DFT results

| Formula | System | Functional | Remark | Distance of closest approach (at 1000 eV) [Å] | Distance of closest approach (at 3000 eV) [Å] |
|---|---|---|---|---|---|
| O–Sr pair (neutral atoms, isolated) | lowest state found, head-on (180° c.m. scattering), c.m. energies | scalar-relativistic ωB97M-V | not checked against measurements | 0.4276 | 0.2774 |
| an isolated pair of neutral In atoms | lowest electronic state found, head-on collision, by centre-of-mass energy | scalar-relativistic LDA | not checked against measurements | 0.719 | 0.521 |